## amorphous InGaZnO4 (cooled at 270 K/ps), O atom (bonded to 1 In and 2 Ga; 2.26 Å from the defect) at an O vacancy (charge +2; the missing O was bonded to 3 In and 1 Ga; nearest metals In at 2.2 Å, In at 2.3 Å, Ga at 2.3 Å, In at 2.7 Å and In at 3.4 Å)
HSE06 on r2SCAN geometries results
remark: such values missed their lab check; a learned potential made the glass; the structure isn't a minimum in HSE06
quadrupole coupling C_Q of ¹⁷O: 5.98 MHz